Calculated properties

At the BEEF-vdW level, SrMgPtGe2 (I-4m2) (+2.25% biaxial strain in the (001) plane) shows a volume per atom of 22 Å³ per atom. According to r2SCAN, ZrHfCN (I-4m2) has an E_form of -1.6 eV/atom. According to PBEsol, HfPt2 (Cmcm) (with the lattice vectors of TaPt2) has a DOS within ~0.2 eV of EF of 0.638 states/eV per atom, a Drude plasma energy ħω_p averaged over directions of 4.694 eV and an orientationally averaged ρλ figure of merit of 10.73 10⁻¹⁶ Ω m². At the r2SCAN level, TaNbPt2Pd8 (C2/m) (+1.5% uniaxial strain parallel to [100]) (remark: without LO-TO splitting) shows a highest Γ-point phonon frequency of 211 cm^-1. According to HISS, SrAgGe3 (I4mm) has a volume per atom of 22 Å³ per atom. At the SevenNet-0+D3(BJ) (machine-learned potential) level, In4Se3S (Pm) shows a G_VRH of 11.99 GPa, a VRH-averaged elastic modulus E of 32.23 GPa, a Γ-point frequency of the computational cell's topmost phonon branch of 259.9 cm^-1, an enthalpy of mixing ΔH_mix from the R-3m end members InS and InSe of 4.552 meV per atom and a VRH Poisson's ratio of 0.344. According to HSE06, ordered In0.25Al0.75P (Pmm2) (with the lattice vectors of InAl3As4) has a calculated smallest valence-to-conduction band gap at the same k-point of 2.365 eV. At the r2SCAN level, Au2CuPSe4 (I-4) shows a Γ-point frequency of the computational cell's topmost phonon branch of 335.0 cm^-1. At the PBEsol level, stannite Cu2CdSnS4 (I-42m) (+2.4% uniaxial strain parallel to [001]) shows a volume per atom of 21 Å³ per atom. At the HSE06 level, Hf2MoPd (P4/mmm) shows a volume per atom of 18 Å³ per atom. According to PBEsol, SrV2O6 (C2/m) (+1.6% equibiaxial strain in (010)) has an ε(0) of 21. According to GFN1-xTB (tight binding), ordered GaAs0.8Sb0.2 (Imm2) (remark: without LO-TO splitting) has a highest Γ-point phonon frequency of 230 cm^-1.